Crystal	Space group	System	Theory	Remark	Result
CoNiGa2Ge(01-12) slab	No. 156	without spin polarization	PBEsol	-	surface energy σ 1.56 J/m2
Ga6Al7Sb13	No. 146	H interstitial (H_i)	the study of a defect (r2SCAN+rVV10, against HSE06's band edges)	-	E_f(defect) at EF = (EV + EC)/2 for the most favorable chemical potentials 1.63 eV
Cu2Au5	C2/c	(101) surface	r²SCAN	-	work function Φ 4.83 eV
Rb2LiAgTeS	No. 10	-	HSE06+D3	-	calculated bandgap energy 2.51 eV
NiSiF6	No. 148	-	r2SCAN+U+rVV10	the magnetic order is undecided	max. atomic moment 1.78 μB; μ_0M_s 0.28 T; energetic preference for ferromagnetism over the lowest-lying alternative ordering 0.0 meV per magnetic atom
Y2ThGeSi4	Amm2	-	HSE06	-	ΔHf -0.70 eV atom⁻¹
Cs2AuSi	No. 121	-	r²SCAN	-	modulus of rigidity 3 GPa; tensile modulus 7 GPa
RhTl	No. 191	-	r2SCAN+rVV10	-	mass per unit volume 12.49 g/cm3; energy relative to the most stable decomposition products 20 meV/atom; E_coh 4.06 eV atom⁻¹; total density of states (TDOS) at EF 0.47 per eV per atom